Relaxed structures from a DFT study of As on Al's site at the Al core of the 30° Shockley partial in AlAs (F-43m)

They can include metastable forms and reference structures, such as a clean host or a free molecule. Learned potentials proposed many of the starting structures, and made any amorphous part.

The defect in the perfect supercell (Al287As289, charge -1, net moment 1 μB), relaxed in r2SCAN:
576
Lattice="20.8685 -19.675 0 20.8685 19.675 0 0 0 16.0646" pbc="T T T"
Al 20.864 -19.673 0
As 20.867 -17.213 0
Al 23.185 -16.395 0
As 16.23 -13.933 0
As 23.185 -13.936 0.001
Al 18.548 -13.115 0
Al 25.504 -13.115 0
As 11.593 -10.654 0
As 18.549 -10.656 0
As 25.505 -10.656 0.001
Al 13.912 -9.836 0
Al 20.868 -9.837 0
As 13.912 -7.376 0
As 20.867 -7.378 -0.001
As 27.808 -7.376 0.011
Al 9.274 -6.556 0
Al 16.231 -6.558 0
Al 23.187 -6.558 -0.001
Al 30.117 -6.519 0.03
As 9.274 -4.097 0
As 16.232 -4.099 0
As 23.189 -4.098 0
As 30.168 -4.07 0.001
Al 4.634 -3.278 0
Al 11.593 -3.278 0
Al 18.552 -3.28 0
Al 25.512 -3.28 -0.001
As 4.636 -0.82 0
As 11.594 -0.82 0
As 18.552 -0.822 0
As 25.509 -0.819 -0.001
As 32.459 -0.816 0.002
As 39.418 -0.813 -0.001
Al 6.954 0 0
Al 13.912 0.001 -0.001
Al 20.871 0 -0.001
As 6.954 2.457 0
As 13.912 2.459 -0.001
As 20.869 2.459 0
As 27.826 2.462 -0.001
As 34.78 2.466 0.001
Al 9.274 3.278 0
Al 16.233 3.276 0
Al 23.189 3.28 -0.001
Al 30.145 3.282 -0.001
Al 37.097 3.281 -0.001
As 9.272 5.732 -0.001
As 16.233 5.73 0.002
As 23.187 5.74 -0.001
As 30.142 5.743 0
Al 11.591 6.559 0.005
Al 18.548 6.56 0
Al 25.505 6.56 -0.001
Al 32.461 6.561 0
As 11.589 9.011 0.008
As 18.551 9.019 0.002
As 25.506 9.02 0
Al 13.916 9.825 0.004
Al 20.867 9.84 0.001
Al 27.823 9.84 0
As 20.871 12.299 0
As 27.825 12.3 0
Al 23.186 13.118 0
Al 16.271 13.156 0.004
As 23.185 15.578 0
As 14.015 12.259 0.167
Al 19.705 -16.396 2.008
As 19.707 -13.936 2.008
As 26.665 -13.935 2.008
Al 15.07 -13.115 2.008
Al 22.025 -13.117 2.008
As 15.071 -10.655 2.008
As 22.026 -10.657 2.009
As 28.982 -10.654 2.007
Al 10.434 -9.835 2.008
Al 17.389 -9.837 2.008
Al 24.345 -9.837 2.008
As 10.434 -7.376 2.007
As 17.389 -7.378 2.008
As 24.335 -7.378 2.013
As 31.3 -7.375 2.008
Al 12.752 -6.557 2.007
Al 19.709 -6.559 2.007
Al 26.652 -6.557 2.013
Al 33.607 -6.518 2.036
As 5.796 -4.097 2.008
As 12.753 -4.098 2.008
As 19.711 -4.1 2.007
As 26.67 -4.096 2.008
As 33.606 -4.069 1.987
Al 8.114 -3.278 2.008
Al 15.072 -3.278 2.008
Al 22.03 -3.28 2.007
Al 28.995 -3.272 1.999
Al 35.934 -3.286 1.999
As 1.158 -0.818 2.008
As 8.115 -0.82 2.009
As 15.072 -0.82 2.007
As 22.03 -0.82 2.007
As 28.984 -0.812 2.01
As 35.935 -0.82 2.003
Al 3.475 0.001 2.008
Al 10.434 0 2.009
Al 17.393 -0.002 2.008
Al 24.35 0 2.006
Al 31.307 0.003 2.002
Al 38.251 -0.002 2.006
As 3.477 2.461 2.008
As 10.434 2.457 2.009
As 17.393 2.455 2.008
As 24.348 2.46 2.007
As 31.3 2.466 2.01
As 38.256 2.46 2.008
Al 5.796 3.281 2.008
Al 12.754 3.277 2.009
Al 19.71 3.28 2.008
Al 26.667 3.28 2.007
Al 33.62 3.281 2.007
As 12.756 5.732 2.01
As 19.71 5.738 2.008
As 26.665 5.741 2.007
As 33.62 5.742 2.009
Al 15.081 6.54 2.02
Al 8.117 6.562 2.006
Al 22.027 6.56 2.008
Al 28.983 6.562 2.007
As 15.078 8.983 2.016
As 22.029 9.019 2.008
As 28.983 9.021 2.008
Al 10.435 9.837 2.007
Al 17.383 9.836 2.009
Al 24.346 9.84 2.008
As 17.408 12.298 2.013
As 24.348 12.299 2.008
Al 19.719 13.117 2.015
Al 26.665 13.119 2.008
As 19.705 15.578 2.004
Al 22.021 16.397 2.007
As 20.867 -17.215 4.016
Al 23.185 -16.395 4.016
As 16.229 -13.935 4.016
As 23.186 -13.935 4.016
Al 18.547 -13.117 4.016
Al 25.506 -13.114 4.016
As 11.592 -10.654 4.016
As 18.548 -10.657 4.016
As 25.505 -10.655 4.016
Al 13.911 -9.836 4.016
Al 20.867 -9.838 4.016
Al 27.825 -9.834 4.015
As 13.911 -7.377 4.016
As 20.863 -7.378 4.018
As 27.822 -7.375 4.016
Al 9.275 -6.556 4.016
Al 16.23 -6.558 4.015
Al 23.181 -6.557 4.019
Al 30.144 -6.553 4.015
As 9.275 -4.097 4.016
As 16.232 -4.099 4.016
As 23.188 -4.097 4.016
As 30.144 -4.093 4.014
As 37.096 -4.097 4.014
Al 4.635 -3.277 4.016
Al 11.594 -3.278 4.016
Al 18.552 -3.282 4.015
Al 25.51 -3.278 4.014
Al 32.466 -3.273 4.006
As 4.637 -0.818 4.016
As 11.594 -0.82 4.017
As 18.553 -0.824 4.014
As 25.506 -0.818 4.016
As 32.458 -0.812 4.017
As 39.415 -0.819 4.015
Al 6.955 0.003 4.016
Al 13.914 -0.001 4.017
Al 20.871 -0.001 4.015
Al 27.826 0.003 4.016
Al 34.78 -0.002 4.012
Al 41.732 -0.001 4.016
As 6.956 2.462 4.016
As 13.914 2.456 4.017
As 20.87 2.459 4.015
As 27.824 2.464 4.017
As 34.779 2.461 4.016
Al 9.276 3.283 4.016
Al 16.236 3.269 4.021
Al 23.189 3.28 4.015
Al 30.143 3.284 4.016
Al 37.096 3.278 4.016
As 9.276 5.741 4.015
As 16.239 5.722 4.025
As 23.189 5.739 4.015
As 30.141 5.744 4.016
Al 11.597 6.562 4.014
Al 18.552 6.559 4.017
Al 25.506 6.56 4.015
Al 32.461 6.561 4.016
As 11.596 9.021 4.017
As 18.552 9.018 4.016
As 25.507 9.02 4.016
Al 13.919 9.836 4.008
Al 20.869 9.838 4.017
Al 27.824 9.841 4.016
As 13.91 12.298 4.021
As 20.878 12.297 4.022
As 27.826 12.3 4.015
Al 16.229 13.118 4.012
Al 23.192 13.119 4.019
As 23.186 15.578 4.015
Al 18.545 16.394 4.014
Al 19.706 -16.397 6.024
As 19.707 -13.936 6.024
As 26.666 -13.934 6.024
Al 15.069 -13.116 6.024
Al 22.026 -13.116 6.024
As 15.07 -10.656 6.024
As 22.026 -10.657 6.024
As 28.985 -10.654 6.024
Al 10.433 -9.835 6.024
Al 17.388 -9.838 6.024
Al 24.346 -9.836 6.024
As 10.434 -7.376 6.024
As 17.386 -7.378 6.024
As 24.344 -7.376 6.024
As 31.301 -7.373 6.024
Al 12.753 -6.557 6.024
Al 19.704 -6.559 6.024
Al 26.666 -6.556 6.024
Al 33.625 -6.557 6.024
As 5.797 -4.096 6.024
As 12.753 -4.099 6.024
As 19.71 -4.1 6.024
As 26.666 -4.096 6.024
As 33.615 -4.095 6.024
Al 8.115 -3.276 6.024
Al 15.072 -3.28 6.024
Al 22.03 -3.279 6.024
Al 28.988 -3.278 6.024
Al 35.936 -3.282 6.024
As 1.157 -0.819 6.024
As 8.116 -0.817 6.024
As 15.073 -0.823 6.024
As 22.028 -0.819 6.024
As 28.983 -0.816 6.024
As 35.937 -0.82 6.024
Al 3.475 0.001 6.024
Al 10.435 0.003 6.024
Al 17.395 -0.009 6.024
Al 24.348 0.001 6.024
Al 31.303 0.004 6.024
Al 38.254 -0.003 6.024
As 17.398 2.446 6.024
As 3.477 2.461 6.024
As 10.435 2.461 6.024
As 24.347 2.461 6.024
As 31.3 2.465 6.024
As 38.256 2.459 6.024
Al 5.796 3.282 6.024
Al 12.755 3.281 6.024
Al 19.712 3.278 6.024
Al 26.665 3.282 6.024
Al 33.62 3.279 6.024
As 12.755 5.739 6.024
As 19.713 5.737 6.024
As 26.665 5.742 6.024
As 33.619 5.74 6.024
Al 8.118 6.563 6.024
Al 15.075 6.559 6.024
Al 22.03 6.559 6.024
Al 28.983 6.563 6.024
As 15.072 9.018 6.024
As 22.031 9.017 6.024
As 28.983 9.022 6.024
Al 10.438 9.843 6.024
Al 17.39 9.838 6.024
Al 24.348 9.839 6.024
As 17.389 12.298 6.024
As 24.354 12.299 6.024
Al 19.707 13.117 6.024
Al 26.669 13.12 6.024
As 19.707 15.577 6.024
Al 22.024 16.396 6.024
As 20.867 -17.215 8.032
Al 23.185 -16.395 8.032
As 16.229 -13.935 8.032
As 23.186 -13.935 8.032
Al 18.547 -13.117 8.032
Al 25.506 -13.114 8.033
As 11.592 -10.654 8.032
As 18.548 -10.657 8.032
As 25.505 -10.655 8.032
Al 13.911 -9.836 8.032
Al 20.867 -9.838 8.032
Al 27.825 -9.834 8.033
As 13.911 -7.377 8.033
As 20.863 -7.378 8.03
As 27.822 -7.375 8.032
Al 9.275 -6.556 8.033
Al 16.23 -6.558 8.033
Al 23.182 -6.557 8.029
Al 30.144 -6.553 8.033
As 9.275 -4.097 8.032
As 16.232 -4.099 8.033
As 23.188 -4.097 8.032
As 30.144 -4.093 8.033
As 37.096 -4.097 8.034
Al 4.635 -3.277 8.032
Al 11.594 -3.278 8.032
Al 18.552 -3.282 8.033
Al 25.51 -3.278 8.034
Al 32.466 -3.273 8.042
As 4.637 -0.818 8.032
As 11.594 -0.82 8.031
As 18.553 -0.824 8.034
As 25.506 -0.818 8.032
As 32.458 -0.812 8.031
As 39.415 -0.819 8.033
Al 6.955 0.003 8.032
Al 13.914 -0.001 8.031
Al 20.871 -0.001 8.033
Al 27.826 0.003 8.032
Al 34.78 -0.002 8.036
Al 41.732 -0.001 8.033
As 6.956 2.462 8.032
As 13.914 2.456 8.031
As 20.87 2.459 8.033
As 27.824 2.464 8.031
As 34.779 2.461 8.032
Al 9.276 3.283 8.032
Al 16.236 3.269 8.027
Al 23.189 3.28 8.033
Al 30.143 3.284 8.033
Al 37.096 3.278 8.033
As 9.276 5.741 8.033
As 16.239 5.722 8.022
As 23.189 5.739 8.033
As 30.141 5.744 8.031
Al 11.597 6.562 8.033
Al 18.552 6.559 8.03
Al 25.506 6.56 8.033
Al 32.461 6.561 8.032
As 11.596 9.021 8.031
As 18.552 9.018 8.032
As 25.507 9.02 8.033
Al 13.919 9.836 8.039
Al 20.869 9.838 8.031
Al 27.824 9.841 8.032
As 13.91 12.298 8.027
As 20.878 12.297 8.026
As 27.826 12.3 8.033
Al 16.229 13.118 8.035
Al 23.192 13.119 8.029
As 23.186 15.578 8.033
Al 18.545 16.394 8.034
Al 19.705 -16.396 10.04
As 19.707 -13.936 10.04
As 26.665 -13.935 10.04
Al 15.07 -13.115 10.04
Al 22.025 -13.117 10.04
As 15.071 -10.655 10.04
As 22.026 -10.657 10.04
As 28.982 -10.654 10.041
Al 10.434 -9.835 10.04
Al 17.389 -9.837 10.04
Al 24.345 -9.837 10.04
As 10.434 -7.376 10.041
As 17.389 -7.378 10.04
As 24.335 -7.378 10.036
As 31.3 -7.375 10.04
Al 12.752 -6.557 10.041
Al 19.709 -6.559 10.041
Al 26.652 -6.557 10.035
Al 33.607 -6.519 10.012
As 5.796 -4.097 10.04
As 12.753 -4.098 10.04
As 19.711 -4.1 10.041
As 26.67 -4.096 10.04
Al 8.114 -3.278 10.04
Al 15.072 -3.279 10.04
Al 22.03 -3.28 10.041
Al 28.995 -3.272 10.049
Al 35.934 -3.286 10.048
As 1.158 -0.818 10.04
As 8.115 -0.82 10.04
As 15.072 -0.82 10.041
As 22.03 -0.82 10.041
As 28.984 -0.812 10.038
As 35.935 -0.82 10.045
Al 3.475 0.001 10.04
Al 10.434 0 10.039
Al 17.393 -0.002 10.04
Al 24.35 0 10.042
Al 31.307 0.003 10.046
Al 38.251 -0.002 10.042
As 3.477 2.461 10.04
As 10.434 2.457 10.039
As 17.393 2.455 10.04
As 24.348 2.46 10.041
As 31.3 2.466 10.038
As 38.256 2.46 10.04
Al 5.796 3.281 10.041
Al 12.754 3.277 10.039
Al 19.71 3.28 10.04
Al 26.667 3.28 10.041
Al 33.62 3.281 10.041
As 12.756 5.732 10.038
As 19.71 5.738 10.04
As 26.665 5.741 10.041
As 33.62 5.743 10.04
Al 15.081 6.539 10.027
Al 8.117 6.562 10.042
Al 22.027 6.56 10.04
Al 28.983 6.562 10.04
As 15.078 8.983 10.031
As 22.029 9.019 10.04
As 28.983 9.021 10.04
Al 10.435 9.837 10.04
Al 17.383 9.836 10.039
Al 24.346 9.84 10.04
As 17.408 12.298 10.034
As 24.348 12.299 10.04
Al 19.719 13.117 10.032
Al 26.665 13.119 10.04
As 19.705 15.578 10.044
Al 22.021 16.397 10.041
As 33.606 -4.07 10.061
As 14.015 12.259 11.881
Al 20.864 -19.673 12.048
As 20.867 -17.213 12.048
Al 23.185 -16.395 12.048
As 16.23 -13.933 12.048
As 23.185 -13.936 12.047
Al 18.548 -13.115 12.048
Al 25.504 -13.115 12.048
As 11.593 -10.654 12.048
As 18.549 -10.656 12.048
As 25.505 -10.656 12.047
Al 13.912 -9.836 12.048
Al 20.868 -9.837 12.048
As 13.912 -7.376 12.048
As 20.867 -7.378 12.049
As 27.808 -7.376 12.037
Al 9.274 -6.556 12.048
Al 16.231 -6.558 12.048
Al 23.187 -6.558 12.049
Al 30.117 -6.519 12.018
As 9.274 -4.097 12.048
As 16.232 -4.099 12.048
As 23.189 -4.098 12.048
As 30.167 -4.069 12.046
Al 4.634 -3.278 12.048
Al 11.593 -3.278 12.048
Al 18.552 -3.28 12.049
Al 25.512 -3.28 12.048
As 4.636 -0.82 12.048
As 11.594 -0.82 12.048
As 18.552 -0.822 12.048
As 25.509 -0.819 12.049
As 32.459 -0.816 12.046
As 39.418 -0.813 12.049
Al 6.954 0 12.048
Al 13.912 0.001 12.049
Al 20.871 0 12.049
As 6.954 2.457 12.048
As 13.912 2.458 12.049
As 20.869 2.459 12.048
As 27.826 2.462 12.048
As 34.78 2.466 12.047
Al 9.274 3.278 12.048
Al 16.233 3.276 12.048
Al 23.189 3.28 12.049
Al 30.145 3.282 12.048
Al 37.097 3.281 12.049
As 9.272 5.732 12.049
As 16.233 5.73 12.046
As 23.187 5.74 12.049
As 30.142 5.743 12.048
Al 11.591 6.559 12.042
Al 18.548 6.56 12.048
Al 25.505 6.56 12.048
Al 32.461 6.561 12.048
As 11.589 9.011 12.04
As 18.551 9.019 12.046
As 25.506 9.02 12.048
Al 13.916 9.825 12.043
Al 20.867 9.84 12.047
Al 27.823 9.84 12.048
As 20.871 12.299 12.048
As 27.825 12.3 12.048
Al 23.186 13.118 12.048
Al 16.271 13.156 12.043
As 23.185 15.578 12.048
Al 27.829 -9.838 12.056
As 37.087 -4.07 12.07
Al 27.831 0 12.051
Al 34.774 0.002 12.058
Al 18.535 16.402 12.052
Al 32.524 -3.287 12.156
Al 19.707 -16.393 14.056
As 26.652 -13.95 14.056
As 19.709 -13.933 14.056
Al 15.071 -13.115 14.056
Al 22.027 -13.115 14.056
As 15.071 -10.655 14.056
As 22.028 -10.656 14.056
As 28.974 -10.69 14.056
Al 10.433 -9.835 14.056
Al 17.39 -9.836 14.056
Al 24.348 -9.836 14.056
As 10.434 -7.376 14.056
As 17.389 -7.377 14.056
As 24.347 -7.377 14.056
As 31.097 -7.414 14.056
Al 12.752 -6.557 14.056
Al 19.709 -6.559 14.056
Al 26.669 -6.556 14.056
As 33.62 -4.29 14.056
As 5.796 -4.097 14.056
As 12.753 -4.098 14.056
As 19.711 -4.099 14.056
As 26.669 -4.097 14.056
Al 8.114 -3.277 14.056
Al 15.072 -3.279 14.056
Al 22.031 -3.279 14.056
Al 28.996 -3.285 14.056
Al 35.814 -3.288 14.056
As 1.156 -0.82 14.056
As 8.115 -0.819 14.056
As 15.072 -0.821 14.056
As 22.03 -0.82 14.056
As 28.99 -0.819 14.056
As 35.942 -0.817 14.056
Al 3.473 -0.003 14.056
Al 10.434 0.002 14.056
Al 17.392 -0.002 14.056
Al 24.351 -0.001 14.056
Al 31.315 0.003 14.056
Al 38.249 0.002 14.056
As 3.472 2.454 14.056
As 10.435 2.459 14.056
As 17.392 2.455 14.056
As 24.348 2.46 14.056
As 31.301 2.466 14.056
As 38.259 2.465 14.056
Al 5.789 3.271 14.056
Al 12.753 3.286 14.056
Al 19.709 3.28 14.056
Al 26.668 3.28 14.056
Al 33.621 3.282 14.056
As 12.753 5.743 14.056
As 19.709 5.739 14.056
As 26.665 5.741 14.056
As 33.62 5.743 14.056
Al 8.1 6.541 14.056
Al 15.079 6.557 14.056
Al 22.026 6.56 14.056
Al 28.984 6.561 14.056
As 15.082 9.008 14.056
As 22.027 9.019 14.056
As 28.983 9.021 14.056
Al 10.43 9.829 14.056
Al 17.39 9.835 14.056
Al 24.345 9.839 14.056
As 12.751 12.012 14.057
As 17.394 12.298 14.056
As 24.348 12.299 14.056
Al 19.708 13.12 14.056
Al 26.665 13.119 14.056
As 19.705 15.579 14.056
Al 22.021 16.395 14.056
As 37.087 -4.07 16.042
Al 32.524 -3.287 15.956
Al 27.829 -9.838 16.057
Al 27.831 0 16.061
Al 34.774 0.002 16.054
Al 18.535 16.402 16.06
